DFT results

reaction Ru(EtCp)(dmpd)* + O* → Ru(CH3C(CH2)CHC(CH2)CH2)(EtCp)* + OH* on Ru(10-15), dmpd: 2,4-dimethylpentadienyl by harmonic transition-state theory on RPBE//rev-vdW-DF2 (remark: the barrier may be too low, as DFT didn't follow the whole path; the barrier may be far too high, as the path may not begin at the reactant's lowest pose) → log10 of the forward rate constant in s⁻¹ (200 °C, per site at unit coverages) -17.2, log10 of the forward rate constant in s⁻¹ (300 °C, per site at unit coverages) -12.2, log10 of the forward rate constant in s⁻¹ (400 °C, per site at unit coverages) -8.7, log10 of the backward rate constant in s⁻¹ (300 °C, per site at unit coverages) -14.6
the reaction Mo(Cp)* + O* → Mo* + cyclo[CH(O)CHCHCHCH]* on Mo(111) by harmonic transition-state theory on RPBE//rev-vdW-DF2 (remark: a lower path, on which other bonds change too, may exist; only an estimate, as no saddle converged) → log10 of the forward rate constant in s⁻¹ (200 °C, per site at unit coverages) -24.4, log10 of the forward rate constant in s⁻¹ (300 °C, per site at unit coverages) -17.9, log10 of the forward rate constant in s⁻¹ (400 °C, per site at unit coverages) -13.3, log10 of the backward rate constant in s⁻¹ (300 °C, per site at unit coverages) 1.4